1. CsNaMn2As2 in P4/nmm: DFT-HSE06 E_g (HSE06) 1.51 eV
2. Fe3O4 in P21/m, No. 11: DFT-HSE06 E_g (HSE06) 1.19 eV